1. Br2/(2×2)-O/Ru(0001) with a quarter monolayer of hcp-site O, coverage 0.99 per nm², reacted: split into 2 × Br (on Ru), 1 Br-Br bond opened: r2SCAN+rVV10 Bader charge of the adsorbate, summed over its original atoms -0.62 e, adsorbate-induced work-function shift, Δφ -0.25 eV
2. InMe3/Cu(100) adsorption system with no coadsorbates, coverage 0.99 per nm², reacted: split into InCH3 (on Cu) and 2 × CH3 (on Cu), 2 In-C bonds opened: r2SCAN+rVV10 Bader charge of the adsorbate, summed over its original atoms -0.36 e, adsorbate-induced work-function shift, Δφ -0.65 eV
3. SiH2I2 adsorbed on bare Mo(110), coverage 0.89 per nm², reacted: split into Si (on Mo), 2 × H (on Mo) and 2 × I (on Mo), 2 Si-H and 2 I-Si bonds opened: r2SCAN+rVV10 Bader charge of the adsorbate, summed over its original atoms -2.22 e, adsorbate-induced work-function shift, Δφ -0.34 eV
4. F2 adsorbed on TiN(111), with a full layer of O in the places of the next N, and H on one O in three, coverage 1.08 per nm², reacted: split into 2 × F (on Ti), 1 F-F bond opened: r2SCAN+rVV10 (remark: an idealized termination) Bader charge of the adsorbate, summed over its original atoms -1.33 e, adsorbate-induced work-function shift, Δφ 1.03 eV
5. SiH3 on the bare rhodium (111) surface, coverage 1.01 per nm², reacted: split into SiH (on Rh) and 2 × H (on Rh), 2 Si-H bonds opened: r2SCAN+rVV10 Bader charge of the adsorbate, summed over its original atoms 0.74 e, adsorbate-induced work-function shift, Δφ -0.16 eV, adsorbate magnetic moment, Hirshfeld spin analysis, magnitude 0.00 Bohr magnetons